Calculated properties

Hg2MgSTe2 (Imm2), (100) surface, 4.5 Å film by DFT-HSE06 → calculated lowest direct bandgap 1.842 eV
AlGa3PAs3 (Cm), (010) surface, 4.0 Å thick film by HSE06@PBE → calculated lowest direct bandgap 2.615 eV
WMoSSe3 (Pmn21), sheet, 3 layers by HSE06@PBE → calculated lowest direct bandgap 1.479 eV
CdI2-type magnesium iodide by PBE+D3(BJ) → calculated lowest direct bandgap 3.775 eV